Simulation summary

| crystal | symmetry | system | method | remark | result |
|---|---|---|---|---|---|
| Co2PtNi8(001) | C2/m | film thickness 5.4 Å | r²SCAN | - | mean distance to the nearest neighbour 2.398 Å; distance between the film's outermost nuclei 4.794 Å; shortest distance between two atoms 2.359 Å |
| MnPt2Ni9 | P-3m1 | (0001) surface, 6.2 Å film | GGA-PBEsol | - | work function 5.2 eV |
| Fe8Co2Si(100) | C2/m | film thickness 13.7 Å | r²SCAN | - | work function 4.4 eV |
| ordered AgTe0.5SSe0.5 | Cc | neutral missing Ag atom (v_Ag) (next to 3 S and 1 Se), 48-atom supercell, elemental reference states | HSE | doubtful: it includes the strain energy of another functional's geometry | defect formation energy 1.6 eV |
| Ca2Au3Zn4Sn | C222 | substitutional Pd impurity at the Au site (Pd_Au) (8-fold site), substitution level 1/9 | r²SCAN | - | substitution energy -0.4 eV |
| CdInSbSe(11-20) | R3m | film thickness 6.7 Å | HSE | - | theoretical band gap 1.6 eV |
| Ta2WRu9 | P4/mmm | neutral Ru vacancy (site 3 of 4), 48-atom cell, from the pure elements | r2SCAN+SOC | doubtful: it includes the strain energy of another functional's geometry | defect formation energy 2.6 eV |
| MgScZn3 | Cmcm | - | GGA-PBEsol | - | theoretical band gap 0.0 eV |
| Ni3Ge4 | C2/m | (001) surface, 4.7 Å film | r²SCAN | - | surface energy 1.2 J/m² |
| YAuSi | P-62m | - | GGA-PBEsol | - | lowest optical phonon at the zone centre (negative if imaginary) 58.58 cm⁻¹ |
| Pt3TeS2Se3 | Cm | - | rVV10 | - | energy of formation -0.4 eV per atom |
| ordered Ta0.5Nb0.5C | R3m | - | r²SCAN | - | density of states within about 0.4 eV of the Fermi level 0.333 states/eV per atom |
| Co7Ni5 | Pmm2 | neutral Co vacancy (site 2 of 5), 36-atom cell | HSE | - | density of states within about 0.4 eV of the Fermi level 0.295 states/eV per atom; spin polarisation near the Fermi level -22.91 %; net spin moment of the cell 51.59 μB; largest spin moment on one atom 2.201 μB |
| InPd4Sb3 | Imm2 | - | MACE-MPA-0 (machine-learned potential) | - | volume 21 Å³ per atom |
| ZrNb2Mo | P4/mmm | (110) surface, 9.1 Å film | DFT-LDA | - | work function 4.0 eV |
| L12 TiPd3(311) | Pm-3m | film thickness 7.0 Å | MVS | - | work function 4.3 eV |